Simulation summary

1. 1T-MoTe2, at p = 1 GPa: PW91 (remark: doubtful: it includes the strain energy of another functional's geometry) enthalpy relative to the trigonal prismatic (2H) structure 165.4 meV/atom
2. NbS2 (space group Pa-3), at p = 8 GPa: rVV10 (remark: doubtful: it includes the strain energy of another functional's geometry) enthalpy relative to the trigonal prismatic (2H) structure 343.6 meV/atom